{"compound": "polar AbA BcB configuration of parallel bilayer WSe2", "system": "stacking read from the bottom up, capitals denote anions, perpendicular displacement field D/ε0, positive from bottom to top, ions clamped", "method": "HSE06 on r2SCAN+rVV10 geometries", "remark": "not checked against measurements", "theoretical band gap at -2 V/nm [eV]": 1.848, "theoretical band gap at 0 V/nm [eV]": 1.929, "theoretical band gap at 2 V/nm [eV]": 1.756}
{"compound": "α-In2Se3-type monolayer of In2S3 in its polar form", "system": "the polar form is taken with its fourfold metal below and sixfold above, in an applied vertical field D/ε0, positive upward, atoms held fixed", "method": "HSE06 on r2SCAN+rVV10 geometries", "remark": "not checked against measurements", "theoretical band gap at -2 V/nm [eV]": 2.180, "theoretical band gap at 0 V/nm [eV]": 2.081, "theoretical band gap at 2 V/nm [eV]": 1.977}